{"formula": "La2FeAlO6", "sg": "I4/m", "case": "(100) surface, 10.8 Å film", "xc": "DFT-PBEsol", "remark": "not the ground state", "surface energy [J/m²]": 1.07}
{"formula": "tetragonal indium phosphate (InPO4)", "sg": "I-4", "case": "V_P^0, 30 atoms/cell", "xc": "DFT-PBEsol", "remark": "doubtful: two programs disagree under PBEsol", "net spin moment of the cell [μB]": 1}
{"formula": "rhombohedral Zn6Hg2S5Se3", "sg": "R3m", "case": "Cl_Se (site 1 of 3), site fraction 1/9", "xc": "SOGGA", "remark": "doubtful: it includes the strain energy of another functional's geometry", "substitution energy [eV]": 0.90}
{"formula": "La2Zn5Al3", "sg": "P-4m2", "case": "neutral C interstitial, 30-atom cell, from the pure elements", "xc": "hybrid DFT (HSE06)", "remark": "doubtful: it includes the strain energy of another functional's geometry", "defect formation energy [eV]": 1.58}
{"formula": "CaPt2O4", "sg": "P42/mmc", "case": "Sb substituting for Pt, 1 in 8", "xc": "hybrid DFT (HSE06)", "substitution energy [eV]": -3.02}
{"formula": "orthorhombic CuRhCa3", "sg": "Pmmn", "case": "(001) surface plane, 12.9 Å thick film", "xc": "rev-vdW-DF2", "work function [eV]": 3.39}
{"formula": "SrPt4P6", "sg": "C2/c", "case": "Y substituting for Sr, 1 in 4", "xc": "hybrid DFT (HSE06)", "substitution energy [eV]": -0.04}
{"formula": "rhombohedral Cu3Na2KP2", "sg": "R-3m", "case": "Mg_Na, site fraction 1/8", "xc": "hybrid DFT (HSE06)", "calculated widest gap near the Fermi level [eV]": 0.753, "calculated gap between filled and empty levels [eV]": 0.000}
{"formula": "hexagonal AlCo3Sc2", "sg": "P63/mmc", "case": "(10-10) surface plane, 4.3 Å thick film", "xc": "DFT-PBEsol", "surface energy [J/m²]": 2.07}
{"formula": "Mn3Si", "sg": "Pmmn", "case": "(100) surface, 6.1 Å film", "xc": "DFT-PBEsol", "remark": "doubtful", "mean distance to the nearest neighbour [Å]": 2.385, "distance between the film's outermost nuclei [Å]": 4.420, "shortest distance between two atoms [Å]": 2.286}
{"formula": "tetragonal Co3Ir4Ru", "sg": "P4/mmm", "case": "(110) surface plane, 9.3 Å thick film", "xc": "DFT (r2SCAN)", "remark": "doubtful", "net moment [μB per atom]": 0.97}
{"formula": "Pt2Pd7", "sg": "P-62m", "case": "(10-10) surface, 19.7 Å film", "xc": "DFT (r2SCAN)", "density of states within about 0.2 eV of the Fermi level [states/eV per atom]": 1.929}
{"formula": "VTa3NbC5", "sg": "R3m", "case": "neutral V-on-Nb antisite, 40-atom cell", "xc": "DFT (r2SCAN)", "density of states within about 0.4 eV of the Fermi level [states/eV per atom]": 0.376}
{"formula": "zircon scandium vanadate", "case": "P_V, site fraction 1/6", "xc": "rSCAN", "remark": "doubtful: it includes the strain energy of another functional's geometry", "substitution energy [eV]": -0.28}
{"formula": "delafossite PdCoO2", "sg": "R-3m", "xc": "optB88-vdW", "density of states within about 0.4 eV of the Fermi level [states/eV per atom]": 0.257}
{"formula": "monoclinic Sn4Ni2Ca3", "sg": "C2/m", "xc": "r2SCAN+rVV10", "density of states within about 0.4 eV of the Fermi level [states/eV per atom]": 0.503}